First-principles data

formula & symmetry & case & functional & remark & result \\
\hline
hydroxylated (101) face of α-cristobalite SiO₂ with 4.9 OH nm⁻² present as single silanols & - & band of the O-H stretch of weakly hydrogen-bonded OH bonded to Si (2 modes per cell) at the reacting site before the step O-H* + HfCl4 → O-HfCl3* + HCl, 1.6 nm² supercell & r2SCAN+rVV10 & such values missed their lab check in r2SCAN+rVV10 & harmonic wavenumber (intensity-weighted mean) 3696 cm-1; harmonic wavenumber with D in place of H 2692 cm-1 \\
3C-SiC & F-43m & Cd on C's site & r2SCAN with HSE06 band edges & a lower state may be missing; an unsure finite-size correction; such peaks were too low in GaN & emission peak if radiative (hole capture at charge +2) 0.94 eV \\
phosphosilicate glass (PSG) with P:Si = 1:8 (Si₃₂P₄O₇₄ model) & - & one NO molecule, passing through a ring of 7 Si, 2 P and 9 O at one periodic cell's bottleneck, centred 1.5 Å from the nearest atom of the undisturbed structure, closest contact 2.16 Å between N of the gas and O of the glass & r2SCAN+rVV10 & not checked against measurements; the glass is a bond-switching model; the search can miss sites where the gas takes an electron or reacts & barrier to permeation (highest point of the easiest path through the glass, relative to the free gas) 0.76 eV; barrier to diffusion (highest point of the easiest path through the glass, relative to the lowest site) 1.11 eV; zero-point correction to the barrier to permeation 0.05 eV \\
the reaction CH2CCH2* + O* → CH2CCH* + OH* on Ru(0001) & - & - & optB88-vdW//rev-vdW-DF2 & not checked against measurements & reaction energy (each species adsorbed separately) 0.32 eV \\
native oxide of molybdenum, modeled as amorphous MoO₃ with 4.1 OH per nm² & - & reaction O-H* + HfCl4 → O-HfCl3* + HCl at a full inhibitor layer of butanethiol (bound by BuSH + OH* → C4H9S* + H2O; 4.1 per nm²), less one molecule per cell,, cell footprint 1.46 nm², gas pressure set to 10 Pa & transition-state theory on rev-vdW-DF2//r2SCAN+rVV10 & not checked against measurements; from a constrained structure, not a true saddle; one patch of a glass that a learned potential made; the products lie above the transition state; with estimated vibrations & Arrhenius activation energy of the reaction from the adsorbed state (250 °C) 0.52 eV; log10 of the rate constant of the reaction from the adsorbed state in s⁻¹ (250 °C) 8.1; log10 of the reaction probability per collision (250 °C) -0.6 \\
pristine Mo(110) slab & - & band of the Ti-Cl stretch of Cl bonded to Mo and Ti (one mode per cell) at the reacting site after the step TiCl4 → TiCl3* + Cl*, 1.1 nm² supercell & DFT-PBEsol & not checked against measurements; the product may have lower forms & infrared intensity (per cell, field normal to the surface) 2.6 km/mol \\
hydroxylated monoclinic HfO2(-111), with 2.3 terminal OH and 2.3 bridging OH per nm² & - & gain peak (mostly the umbrella of CH3 bonded to Si) in the infrared difference spectrum (after less before, reacting groups only, field normal to the surface, 20 cm-1 line width) of the step O-H* + SiMe2(NMe2)2 → O-SiMe2(NMe2)* + HNMe2, 1.3 nm² cell & r2SCAN+rVV10 & such values missed their lab check in r2SCAN+rVV10; the product may have lower forms & harmonic wavenumber 1268 cm-1 \\
beta-Si3N4 & P63/m & P on Si's site next to interstitial O, in its lowest form at each charge & DD-r2SCAN & the supercell may bias an open shell's anisotropy; not checked against measurements & lowest principal value of the elastic dipole (positive if it expands the crystal) (charge 0) -9.9 eV; middle principal value of the elastic dipole (positive if it expands the crystal) (charge 0) 7.5 eV; highest principal value of the elastic dipole (positive if it expands the crystal) (charge 0) 11.7 eV \\
monolayer MoS₂ + 11.5 H/nm² adsorbed & - & surface unit cell of 1.40 nm² & HSE06//r2SCAN+rVV10 & a rebuilt layer, which a real surface needn't reach & shift of the vacuum level from the unmodified surface (against the potential deep in the slab) -0.41 eV \\
isolated neutral Co–Ba atom pair & - & lowest-lying state found, measured from the free-atom dissociation limit & scalar-relativistic ωB97M-V & not checked against measurements & interaction energy (1.3 Å apart) 33.11 eV; interaction energy (1.4 Å apart) 20.02 eV; interaction energy (1.5 Å apart) 11.81 eV; interaction energy (1.6 Å apart) 6.762 eV; interaction energy (1.8 Å apart) 2.134 eV; interaction energy (2 Å apart) 0.632 eV \\
gaseous AlMe(NH2)2 & - & name: diamido(methyl)aluminium & CCSD(T)//ωB97X-D3(BJ) & not checked against measurements & adiabatic ionization energy 9.02 eV \\
pristine platinum (111) surface & - & one impact of a neutral 6.8 eV Xe atom, θi = 45° from the normal, impact parameters b1 = 0.92 Å and b2 = 1.05 Å (both top-layer Pt), Ts = 0 K, at F_max on the projectile & r2SCAN+rVV10 on r2SCAN geometries & not checked against measurements; one trajectory, not a mean & potential energy (relative to the slab at rest and the projectile far away) 2.98 eV \\
monoclinic gallia & - & Cᵢ defect, charge +2, C1 symmetry, local vibrational mode: the highest of 3, mainly a stretch of O-C & DFT-r2SCAN & its lab check passed, but had no case like this & harmonic wavenumber 1480 cm-1; harmonic wavenumber (¹³C in place of ¹²C at the defect's C) 1445 cm-1; harmonic wavenumber (¹⁸O in place of ¹⁶O at an O 1.26 Å from the defect's C) 1450 cm-1 \\
low-density amorphous InGaZnO₄ (5.24 g/cm³) & - & Zn atom (bonded to 4 O; 3.72 Å from the defect) at interstitial H (charge -1; as a hydroxyl; nearest metals Zn at 2.4 Å, Ga at 2.6 Å, In at 2.6 Å, In at 2.7 Å and Ga at 2.9 Å) & LAK on r2SCAN geometries & such values missed their lab check; a learned potential made the glass; metals trap two of the electrons, and in HSE06 such forms are almost never as stable as charge +1 & quadrupole coupling C_Q of ⁶⁷Zn 25.9 MHz \\
tetragonal (P42/nmc) ZrO2 with Lu on 12.5% of the cation sites and compensating vacancies on 3.12% of the O sites & - & stress-free, one quasi-random Zr28Lu4O62 cell & DFT-r2SCAN & not checked against measurements & mean optical permittivity 4.94 \\
gaseous PH(CF3) & - & name: hydrido(trifluoromethyl)phosphorus & ωB97M-V without VV10//ωB97X-D3(BJ) & not checked against measurements & mean static electronic polarizability 6.31 Å³ \\